First-principles data

Q: What does r²SCAN give for CuAgBa₂Se₂F₂ [P-4m2]?
A: The electric field gradient V_zz at Ag is 0.52 ×10²¹ V/m², the asymmetry parameter η of the Ag EFG tensor is 0.00, the electric field gradient V_zz at Ba is 1.61 ×10²¹ V/m², the asymmetry parameter η of the Ba EFG tensor is 0.08, the magnitude of e²qQ/h at the Ba site is 9.21 MHz and the highest-frequency Ba NQR line is 4.61 MHz.

Task: estimate the r²SCAN result for EuAg5In [Pnma].
Answer: electric field gradient V_zz at Eu 1.48 ×10²¹ V/m², asymmetry parameter η of the Eu EFG tensor 0.11, magnitude of e²qQ/h at the Eu site 32.3 MHz, highest-frequency Eu NQR line 9.67 MHz, electric field gradient V_zz at In -5.32 ×10²¹ V/m² and asymmetry parameter η of the In EFG tensor 0.52

Q: What does r²SCAN give for Al₂AuCu₂ [C2/m]?
A: The electric field gradient V_zz at Cu is -2.85 ×10²¹ V/m², the asymmetry parameter η of the Cu EFG tensor is 0.28, the magnitude of e²qQ/h at the Cu site is 15.2 MHz, the highest-frequency Cu NQR line is 7.68 MHz, the electric field gradient V_zz at Al is -0.73 ×10²¹ V/m² and the asymmetry parameter η of the Al EFG tensor is 0.11.

Q: What does r²SCAN give for AlIn₂Mg₃ [Cmmm]?
A: The electric field gradient V_zz at In is -3.81 ×10²¹ V/m², the asymmetry parameter η of the In EFG tensor is 0.26, the magnitude of e²qQ/h at the In site is 71.1 MHz, the highest-frequency In NQR line is 11.8 MHz, the electric field gradient V_zz at Al is -0.67 ×10²¹ V/m² and the asymmetry parameter η of the Al EFG tensor is 0.21.

Q: What does r²SCAN+rVV10 give for C₁₀H₁₄MnN₈O₂ [P-1]?
A: The electric field gradient V_zz at Mn is -1.65 ×10²¹ V/m², the asymmetry parameter η of the Mn EFG tensor is 0.58, the magnitude of e²qQ/h at the Mn site is 13.1 MHz, the highest-frequency Mn NQR line is 3.72 MHz, the electric field gradient V_zz at O is -12.0 ×10²¹ V/m² and the asymmetry parameter η of the O EFG tensor is 0.69.

Task: estimate the r²SCAN result for Sc₂NH₂ [P-3m1].
Answer: electric field gradient V_zz at Sc 0.30 ×10²¹ V/m², asymmetry parameter η of the Sc EFG tensor 0.00, magnitude of e²qQ/h at the Sc site 1.59 MHz, highest-frequency Sc NQR line 0.340 MHz, electric field gradient V_zz at N -0.05 ×10²¹ V/m² and asymmetry parameter η of the N EFG tensor 0.00

Task: estimate the r²SCAN+U result for NpCoCaO₆ [P-31c].
Answer: electric field gradient V_zz at Ca -1.72 ×10²¹ V/m², asymmetry parameter η of the Ca EFG tensor 0.00, magnitude of e²qQ/h at the Ca site 1.69 MHz, highest-frequency Ca NQR line 0.363 MHz, electric field gradient V_zz at Co -2.25 ×10²¹ V/m² and asymmetry parameter η of the Co EFG tensor 0.00

Q: What does r²SCAN give for Cm₄Se₇S [P1]?
A: The electric field gradient V_zz at S is -2.92 ×10²¹ V/m², the asymmetry parameter η of the S EFG tensor is 0.55, the magnitude of e²qQ/h at the S site is 4.90 MHz and the highest-frequency S NQR line is 2.57 MHz.

Q: What does r²SCAN give for SrInIrO6 [P-31c]?
A: The electric field gradient V_zz at Sr is -0.93 ×10²¹ V/m², the asymmetry parameter η of the Sr EFG tensor is 0.01, the magnitude of e²qQ/h at the Sr site is 6.86 MHz, the highest-frequency Sr NQR line is 1.14 MHz, the electric field gradient V_zz at In is 5.92 ×10²¹ V/m² and the asymmetry parameter η of the In EFG tensor is 0.00.

Q: What does r²SCAN give for Zn3P2 [Ia-3]?
A: The electric field gradient V_zz at Zn is 7.05 ×10²¹ V/m², the asymmetry parameter η of the Zn EFG tensor is 0.68, the magnitude of e²qQ/h at the Zn site is 20.8 MHz and the highest-frequency Zn NQR line is 5.80 MHz.

Q: What does r²SCAN give for Al₂Ir₂Y [P4/nmm]?
A: The electric field gradient V_zz at Y is 1.10 ×10²¹ V/m² and the asymmetry parameter η of the Y EFG tensor is 0.00.

Task: estimate the r²SCAN+rVV10 result for BeRb₄Sb₂ [R-3m].
Answer: electric field gradient V_zz at Be -1.05 ×10²¹ V/m², asymmetry parameter η of the Be EFG tensor 0.00, magnitude of e²qQ/h at the Be site 1.34 MHz, highest-frequency Be NQR line 0.669 MHz, electric field gradient V_zz at Sb -2.98 ×10²¹ V/m² and asymmetry parameter η of the Sb EFG tensor 0.00

Q: What does r²SCAN give for InCu₅Y₁₂ [Immm]?
A: The electric field gradient V_zz at In is 4.04 ×10²¹ V/m², the asymmetry parameter η of the In EFG tensor is 0.78, the magnitude of e²qQ/h at the In site is 75.4 MHz and the highest-frequency In NQR line is 11.9 MHz.

Task: estimate the r²SCAN result for MgZn2-type Os₂Zr.
Answer: electric field gradient V_zz at Zr 0.11 ×10²¹ V/m², asymmetry parameter η of the Zr EFG tensor 0.00, magnitude of e²qQ/h at the Zr site 0.448 MHz and highest-frequency Zr NQR line 0.134 MHz

Task: estimate the r²SCAN result for Zr3FeRh2 [P4/mmm].
Answer: electric field gradient V_zz at Fe 1.57 ×10²¹ V/m², asymmetry parameter η of the Fe EFG tensor 0.00, electric field gradient V_zz at Rh -2.40 ×10²¹ V/m² and asymmetry parameter η of the Rh EFG tensor 0.00

Task: estimate the r²SCAN result for ZrCs₂Te₃O₁₂ [R-3m].
Answer: electric field gradient V_zz at Cs -1.46 ×10²¹ V/m², asymmetry parameter η of the Cs EFG tensor 0.00, magnitude of e²qQ/h at the Cs site 0.121 MHz, highest-frequency Cs NQR line 0.026 MHz, electric field gradient V_zz at Zr -6.43 ×10²¹ V/m² and asymmetry parameter η of the Zr EFG tensor 0.00